Formula & Space group & Case & Method & Formation energy [eV] \\
\hline
Y₈SbAs₃Te₄ & R3̄m & neutral yttrium interstitial, 32 atoms per supercell, pure elements as reference & DFT-PBEsol & 4.45 \\